{"formula": "RhAl", "sg": "Cmme", "xc": "BEEF-vdW", "N(E) within ~0.2 eV of EF [states/eV per atom]": 0.546}
{"formula": "MgPdTe", "sg": "F4̄3m, No. 216", "xc": "HSE06 hybrid DFT", "N(E) within ~0.2 eV of EF [states/eV per atom]": 0.027}
{"formula": "Ga₄N₃Sb", "sg": "Pm, No. 6", "xc": "DFT (PBEsol)", "N(E) within ~0.2 eV of EF [states/eV per atom]": 0.190}
{"formula": "HfZr₂WN₄", "sg": "Pmm2, No. 25", "xc": "r2SCAN+rVV10", "N(E) within ~0.2 eV of EF [states/eV per atom]": 0.357}
{"formula": "Ca₂HgNAs", "sg": "P4/mmm, No. 123", "case": "constrained to the Ca₂HgNSb lattice", "xc": "TM", "N(E) within ~0.2 eV of EF [states/eV per atom]": 0.282}
{"formula": "Ti₄WRu₃", "sg": "P4/mmm, No. 123", "xc": "HSEsol", "N(E) within ~0.2 eV of EF [states/eV per atom]": 0.373}
{"formula": "Pb₄GeSn₃", "sg": "P4̄3m, No. 215", "xc": "DFT (PBEsol)", "N(E) within ~0.2 eV of EF [states/eV per atom]": 0.178, "Hill shear modulus [GPa]": 13.30, "modulus of elasticity (Hill average) [GPa]": 35.50, "C11 [GPa]": 48.07, "C12 [GPa]": 29.81, "C44 [GPa]": 17.11}
{"formula": "Cu3Ni", "sg": "Pmm2", "case": "on the lattice of Cu3Al", "xc": "HSEsol", "N(E) within ~0.2 eV of EF [states/eV per atom]": 0.301, "mean Fermi velocity ⟨vF⟩ [10⁵ m/s]": 6.880}
{"formula": "VZrCrRu", "sg": "P4mm, No. 99", "xc": "rev-vdW-DF2", "N(E) within ~0.2 eV of EF [states/eV per atom]": 0.776, "mean Fermi velocity ⟨vF⟩ [10⁵ m/s]": 3.491, "spin polarisation near the Fermi level [%]": -16.56, "largest on-site spin moment [μB]": 0.715}
{"formula": "AgCu2SbTe4", "sg": "I-42m", "case": "at 2 GPa", "xc": "DFT (PBEsol)", "N(E) within ~0.2 eV of EF [states/eV per atom]": 0.243}
{"formula": "VWIr₂", "sg": "Cmmm, No. 65", "xc": "DFT (PBEsol)", "N(E) within ~0.2 eV of EF [states/eV per atom]": 0.788, "mean Fermi velocity ⟨vF⟩ [10⁵ m/s]": 4.831, "Hill shear modulus [GPa]": 169.4, "modulus of elasticity (Hill average) [GPa]": 434.5, "unscreened plasma energy averaged over polarisation directions [eV]": 6.962, "mean ρ0 × λ over crystal directions [10⁻¹⁶ Ω m²]": 6.325}
{"formula": "TaMoRu₄Rh₂", "sg": "P4/mmm, No. 123", "xc": "HSE06 hybrid DFT", "N(E) within ~0.2 eV of EF [states/eV per atom]": 0.657}
{"formula": "RhPt", "sg": "Pm3̄m, No. 221", "xc": "TPSS", "N(E) within ~0.2 eV of EF [states/eV per atom]": 1.571, "mean Fermi velocity ⟨vF⟩ [10⁵ m/s]": 3.489}
{"formula": "PbTe₃", "sg": "P4/mmm, No. 123", "xc": "HSE06 hybrid DFT", "remark": "doubtful", "N(E) within ~0.2 eV of EF [states/eV per atom]": 0.320, "mean Fermi velocity ⟨vF⟩ [10⁵ m/s]": 12.59}
{"formula": "CoSnO2", "sg": "P63/mmc", "case": "on the lattice of CrSnO2", "xc": "r2SCAN meta-GGA", "N(E) within ~0.2 eV of EF [states/eV per atom]": 0.130}
{"formula": "AuF₂", "sg": "Cmce, No. 64", "case": "ε = +2% along [001], all other strain components zero", "xc": "LDA (VWN)", "N(E) within ~0.2 eV of EF [states/eV per atom]": 0.476}